Computed values

| Formula | Symmetry | Case | Theory | Result |
|---|---|---|---|---|
| H2HgSc2 | I4/mmm | - | r²SCAN | volume 13.7 A^3/atom |
| CCdN2 | R-3m | - | HSE | formation energy per atom 0.09 eV atom⁻¹ |
| MoNbTe | P4/nmm | wavelength: 633, thickness: 10 | r²SCAN | plasma energy (minimum over polarisation directions) 1.10 eV; reflectance at 633 nm 56 %; localized surface plasmon resonance quality factor −ε_1/ε_2 at 633 nm 0.00; L* colour parameter 78; CIELAB a* 4; b* color value (+ yellow, − blue) 0.00 |
| CeNPt | R-3m | - | r²SCAN | ρ_calc 10.37 g/cm^3; cohesive energy (E_coh) 5.79 eV atom⁻¹; total DOS at the Fermi energy 0.336 per eV per atom |